Calculated properties

Task: estimate the rev-vdW-DF2 result for MoOF4 adsorbed on Mo(110) with an O precoverage of 10.7 nm⁻² (supercell area of 1.12 nm²) (remark: this method missed its lab check on clean surfaces; the layer rearranges into a higher form than its reference, and a lower one may exist; an adsorbed state may be short-lived; it may split as it lands; the layer has a lower arrangement that the search missed).
Answer: change in adsorption energy relative to the clean surface (positive = weaker binding) 1.98 eV

Task: estimate the RPBE//rev-vdW-DF2 result for NH2 on Ru(10-15) in the presence of preadsorbed Cp (1.8 × 10¹⁴ cm⁻²) (supercell area of 1.69 nm²) (remark: the same calculation in rev-vdW-DF2 missed its lab check on clean surfaces; the clean surface's cell may differ in width).
Answer: change in adsorption energy relative to the clean surface (positive = weaker binding) 0.23 eV

Task: estimate the RPBE//rev-vdW-DF2 result for MoI4 adsorbed on Si-terminated tetragonal MoSi2(112) precovered with 4.0 N(CH3)2 per nm² (1.24 nm² cell) (remark: the same calculation in rev-vdW-DF2 missed its lab check on clean surfaces; it may split as it lands; an adsorbed state may be short-lived; it binds differently on the clean surface).
Answer: change in adsorption energy relative to the clean surface (positive = weaker binding) 2.26 eV

Task: estimate the RPBE//rev-vdW-DF2 result for NO on the methylcyclopentadienyl-modified Rh(111) slab (initial MeCp surface density 1.9 per nm²) (supercell area of 1.57 nm²) (remark: the same calculation in rev-vdW-DF2 missed its lab check on clean surfaces; the clean surface's cell may differ in width).
Answer: change in adsorption energy relative to the clean surface (positive = weaker binding) 0.05 eV

Q: What does rev-vdW-DF2 give for CH3CH2O adsorbed on Ir(111) precovered with 1.9 (EtCp) per nm² (1.61 nm² cell) (remark: this method missed its lab check on clean surfaces; the clean surface's cell may differ in width)?
A: The change in adsorption energy relative to the clean surface (positive = weaker binding) is 0.04 eV.

Task: estimate the RPBE//rev-vdW-DF2 result for SiH3Cl adsorbed on Ni/Si-terminated NiSi(111) precovered with 1.9 (Cp) per nm² (1.54 nm² cell) (remark: the same calculation in rev-vdW-DF2 missed its lab check on clean surfaces; an adsorbed state may be short-lived; the clean surface's cell may differ in width; it binds differently on the clean surface).
Answer: change in adsorption energy relative to the clean surface (positive = weaker binding) 0.03 eV

Q: What does rev-vdW-DF2 give for CH3 adsorbed on Al-terminated RuAl(100) precovered with 1.9 chd per nm² (1.61 nm² cell, chd: 1,3-cyclohexadiene) (remark: this method missed its lab check on clean surfaces; the clean surface's cell may differ in width)?
A: The change in adsorption energy relative to the clean surface (positive = weaker binding) is -0.03 eV.